First-principles data

At the HSE06 level, Gd,F-codoped monoclinic Hf0.5Zr0.5O2 (P21/c) with Gd on 6.25% of cation sites and F on 3.12% of anion sites (stress-free, one quasi-random Hf15Zr15Gd2O62F2 cell) (remark: not checked against measurements) shows a shortest edge of the pseudocubic cell of 5.175 Å, a middle edge of the pseudocubic cell of 5.204 Å and a longest edge of the pseudocubic cell of 5.339 Å.